{"formula": "C10H12CdCl2CuN4O7", "sg": "P-1", "xc": "r²SCAN+rVV10", "energy above hull (E_hull) [meV atom⁻¹]": 187, "crystal binding energy relative to isolated atoms [eV atom⁻¹]": 4.67, "ρ [g cm⁻³]": 2.27}
{"formula": "GaCaCsS3", "sg": "Cmcm, No. 63", "xc": "r²SCAN+rVV10", "mean Cs Bader volume [Å^3]": 37.5, "mean Ca Bader volume [Å^3]": 13.0, "mean Ga Bader volume [Å^3]": 12.8, "mean S Bader volume [Å^3]": 34.2}
{"formula": "In3Pd2NiY3", "sg": "P-62m, No. 189", "xc": "DFT (r2SCAN)", "mean Y Bader volume [Å^3]": 15.8, "mean Ni Bader volume [Å^3]": 17.7, "mean Pd Bader volume [Å^3]": 26.4, "mean In Bader volume [Å^3]": 24.0}
{"formula": "Y3Pd4", "sg": "R-3", "xc": "DFT (r2SCAN)", "Y-site Vzz [×10²¹ V/m²]": -2.80, "Y quadrupolar asymmetry parameter ηQ": 0.17}
{"formula": "ordered Ba0.5Ca0.5Bi2O4", "sg": "R3m, No. 160", "xc": "r²SCAN+SOC", "r²SCAN bandgap including SOC [eV]": 1.25}
{"formula": "BaLaNi2Sb2", "sg": "P-3m1", "xc": "r²SCAN+rVV10", "5p orbital population per Ba atom (occupied states)": 6.0, "centroid of the occupied Ba 5p PDOS (EF = 0) [eV]": -13.56, "5d orbital population per La atom (occupied states)": 2.1, "4f orbital population per La atom (occupied states)": 0.2, "centroid of the occupied La 4f PDOS (EF = 0) [eV]": -1.33, "3d orbital population per Ni atom (occupied states)": 9.0}
{"formula": "Rh4ThB4", "sg": "P42/nmc, No. 137", "xc": "DFT (r2SCAN)", "average QTAIM charge of Th [e]": 2.02, "average QTAIM charge of Rh [e]": -0.33, "average QTAIM charge of B [e]": -0.17}
{"formula": "AgPuF5", "sg": "C2/c", "xc": "DFT (r2SCAN)", "mh* at 15° from [10−1] [m₀]": 6.6, "hole effective mass along b [m₀]": 12, "mh* along [101] [m₀]": 18}
{"formula": "RhSbSe", "sg": "Pmn21, No. 31", "xc": "DFT (r2SCAN)", "spectral reflectance R(λ) at 450 nm [%]": 51, "spectral reflectance R(λ) at 550 nm [%]": 49, "spectral reflectance R(λ) at 633 nm [%]": 49, "spectral reflectance R(λ) at 650 nm [%]": 49}
{"formula": "NiBaP2O7", "sg": "P-1, No. 2", "xc": "r²SCAN+U", "pressure coefficient of the band gap dE_g/dP [meV/GPa]": 10.9, "calculated derivative of the band gap with respect to ln V [eV]": -0.60, "calculated hydrostatic deformation potential of the lowest direct gap (dE/d ln V) [eV]": -0.78, "logarithmic volume derivative of the magnetic moment": 0.01, "bulk modulus [GPa]": 55.4}
{"formula": "BiSb2", "sg": "Cm, No. 8", "xc": "r²SCAN+rVV10", "calculated bandgap [eV]": 0.0}
{"formula": "Ga4V2Y", "sg": "I4/mmm, No. 139", "xc": "DFT (r2SCAN)", "rigidity modulus [GPa]": 71.5, "E [GPa]": 174, "Poisson's ratio ν": 0.21, "ρ [g cm⁻³]": 6.72, "bulk modulus [GPa]": 101, "universal elastic anisotropy index": 0.25}
{"formula": "Al3PdLa", "sg": "I4mm, No. 107", "xc": "DFT (r2SCAN)", "real permittivity ε′ at 633 nm": -7.1, "imaginary dielectric function ε2(633 nm)": 20}
{"formula": "Cu2AuGa2", "sg": "C2/m", "xc": "DFT (r2SCAN)", "ρλ product along the least favorable axis [×10⁻¹⁶ Ω m²]": 13.4}
{"formula": "Sr3Au8Al3", "sg": "C2/m", "xc": "DFT (r2SCAN)", "spectral reflectance R(λ) at 450 nm [%]": 58, "spectral reflectance R(λ) at 550 nm [%]": 60, "spectral reflectance R(λ) at 633 nm [%]": 65, "spectral reflectance R(λ) at 650 nm [%]": 66}
{"formula": "VB", "sg": "I41/amd, No. 141", "xc": "DFT (r2SCAN)", "ρλ product along the least favorable axis [×10⁻¹⁶ Ω m²]": 14.1}